Hf2ZrTaO8 (space group Pmm2), +1% biaxial strain in the (001) plane by PBEsol (remark: doubtful) → density of states within about 0.4 eV of the Fermi level 0.289 states/eV per atom
MgSnO2 (space group P4mm, #99) by HSE06@PBE → calculated smallest direct gap 2.794 eV